Simulation summary

At the DFT (LDA) level, Sn3As4 (space group P-43m) shows a softest optical mode frequency at q = 0 (negative if unstable) of 60.89 cm⁻¹.
At the PET-MAD-S 1.6 (machine-learned potential) level, TiAgF$_6$ (space group Fm$\bar{3}$m) shows a softest optical mode frequency at q = 0 (negative if unstable) of -64.31 cm⁻¹.
At the DFT-PBEsol level, RbTlHg$_2$Sb$_2$ (space group P$\bar{3}$m1) shows a softest optical mode frequency at q = 0 (negative if unstable) of -33.88 cm⁻¹.
According to DFT-PBEsol, NaH6PO6 (space group P212121) (at 5 GPa) has a softest optical mode frequency at q = 0 (negative if unstable) of 69.91 cm⁻¹, a one-third of the trace of the high-frequency dielectric tensor of 2.438 and a directionally averaged long-wavelength refractive index of 1.561. In experiments on NaH6PO6 (P212121) at ambient pressure, the refractive index is 1.4629 (at 589 nm).
At the DFT (r2SCAN) level, Cd$_6$InSb (space group I4/mmm) shows a softest optical mode frequency at q = 0 (negative if unstable) of 20.02 cm⁻¹.
At the SevenNet-l3i5 (machine-learned potential) level, TaNbFe (space group Fmmm) shows a softest optical mode frequency at q = 0 (negative if unstable) of 46.16 cm⁻¹.
At the MACE-MPA-0 (machine-learned potential) level, VTa$_2$Si$_2$ (space group P4/mbm) shows a softest optical mode frequency at q = 0 (negative if unstable) of 75.19 cm⁻¹.
According to PET-OMat-S (machine-learned potential), Ta3Co7MoAl (space group P3m1) has a softest optical mode frequency at q = 0 (negative if unstable) of 57.75 cm⁻¹.
According to vdW-DF2, HfW2Se8 (space group P-3m1) has a softest optical mode frequency at q = 0 (negative if unstable) of -28.74 cm⁻¹.
At the rVV10 level, C$_{14}$H$_{24}$N$_2$NiO$_{15}$P$_4$ (space group C2/c) (under 0.5 GPa pressure) shows a softest optical mode frequency at q = 0 (negative if unstable) of 46.05 cm⁻¹.
At the rVV10 level, C$_{28}$H$_{22}$O$_2$S$_4$ (space group P2$_1$/c) (under 1 GPa pressure) shows a softest optical mode frequency at q = 0 (negative if unstable) of 17.68 cm⁻¹.
At the DFT-PBEsol level, Sr$_2$WO$_4$ (space group I4/mmm) shows a softest optical mode frequency at q = 0 (negative if unstable) of 97.73 cm⁻¹.
According to SevenNet-0 (machine-learned potential), BaLa5O8 (space group I-4) has a softest optical mode frequency at q = 0 (negative if unstable) of 51.85 cm⁻¹.
According to DFT-PBEsol, ZrFePd$_2$ (space group I4/mmm) has a softest optical mode frequency at q = 0 (negative if unstable) of 131.5 cm⁻¹.
At the SevenNet-l3i5 (machine-learned potential) level, Fe2Pt3Ni7 (space group C2/m) shows a softest optical mode frequency at q = 0 (negative if unstable) of 48.43 cm⁻¹.
At the DFT (r2SCAN) level, Fe2Mn (space group Cmcm) shows a softest optical mode frequency at q = 0 (negative if unstable) of 124.2 cm⁻¹.